Computed values

formula & system & functional & remark & result \\
\hline
amorphous oxide with a metal composition of In:Ga:Zn = 2:1:2 & Ga atom (bonded to 4 O; 3.61 Å from the defect) at interstitial H (charge -1; as a hydroxyl; nearest metals In at 2.6 Å, In at 2.6 Å, Zn at 2.8 Å, In at 2.9 Å and Zn at 3.1 Å) & HSE06 on r2SCAN geometries & such values missed their lab check; a learned potential made the glass; it may ionize in a larger cell; metals trap two of the electrons, and in HSE06 such forms are almost never as stable as charge +1 & ⁷¹Ga QCC (C_Q) 30.4 MHz \\
CdTe (cadmium(II) telluride) & Na incorporated on the Cd sublattice complexed with the Te vacancy, charge +1, atom: Na with 3 Te at 2.95 Å, part of the defect & r²SCAN & - & ground-state Bader charge of Na 0.83 e \\